DFT results

| crystal | space group | method | ΔH_f [eV/atom] |
|---|---|---|---|
| BaRhIn6 | P4/mmm, #123 | r²SCAN | -0.46 |